First-principles data

Compound; Symmetry; Theory; Result
orthorhombic La₂CeAu₂Zn₂Si₄; Immm, No. 71; DFT (r2SCAN); on-site magnetic moment m_Ce 0.96 Bohr magnetons
Pd13Al2; P-1; DFT (r2SCAN); atomic volume 14.7 Å3/atom